DFT results

At the r2SCAN+rVV10 level, the reaction O-AlMeCl* + H2O → O-AlCl(OH)* + CH4 (co-reactant's ligand exchange; following O-H* + AlMe2Cl → O-AlMeCl* + CH4; the grafted Al is bonded to one O and one OH of the surface) on α-cristobalite SiO2(101) surface with a single-silanol density of 4.9 nm⁻² (1.63 nm² cell) (remark: this method missed its lab check on barriers) shows an activation barrier relative to the adsorbed state of 1.12 eV, a saddle-point energy relative to the separated reactants of 0.00 eV and a reverse activation barrier measured from the adsorbed final state of 1.65 eV.
At the RPBE//r2SCAN+rVV10 level, the etch step (*Si)(*SiH)2SiF + H2O(g) → (*SiH)2SiF(OH) + *SiH (H2O breaking the Si-Si back bond) on (110)-oriented silicon in which every top surface atom carries one H atom (1.25 nm² cell) (remark: r2SCAN+rVV10 missed its lab check on barriers; a higher saddle may lie on the way) shows an activation barrier relative to the adsorbed reactants of 1.47 eV, a relative TS energy (separated reactants = 0) of 1.48 eV and a reverse barrier of 1.65 eV.